Computed values

Formula; Symmetry; Theory; Remark; Result; observed
YNbF6; P21/m; r²SCAN; -; cell volume per atom 15 Å3/atom; -
titanyl nitrate; Pnma; r²SCAN+rVV10; -; cell volume per atom 12 Å3/atom; -
Mg6Bi3As; R-3; r²SCAN; -; cell volume per atom 29 Å3/atom; -
Ga2TiO2; P-1; r²SCAN; -; net magnetization 0.0 μB per atom; -
MoFeC; Fdd2; r²SCAN; -; "mass density 7.96 g/cc; decomposition energy ΔE_d (compound minus competing phases) 190 meV/atom; cohesive energy per atom 5.89 eV atom⁻¹; Fermi-level density of states 0.53 per eV per atom"; -
MnVO4; Imma; r²SCAN+U; -; cell volume per atom 11 Å3/atom; -
CuCdO2; C2/m; r²SCANh; -; enthalpy of formation -1.0 eV atom⁻¹; -
MgSiO3; Pnma; r²SCAN; -; "mass density 3.34 g/cc; decomposition energy ΔE_d (compound minus competing phases) 45 meV/atom; cohesive energy per atom 6.00 eV atom⁻¹"; MgSiO3 (enstatite, Pbca): density 3190 kg/m³, or 3.19 g/cm³
Nb4Fe5Ge3; Amm2; r²SCAN; the magnetic order is undecided; net magnetization 0.2 μB per atom; -
AgZn5C3; Pmc21; r²SCAN; -; "mass density 6.58 g/cc; decomposition energy ΔE_d (compound minus competing phases) 35 meV/atom; cohesive energy per atom 3.66 eV atom⁻¹; Fermi-level density of states 0.13 per eV per atom"; -
vanadium(III) oxyfluoride; P41212; r²SCAN+U; -; "shear modulus of elasticity 72 GPa; E 189 GPa"; -
In2SiO5; Immm; r²SCAN; -; enthalpy of formation -2.0 eV atom⁻¹; -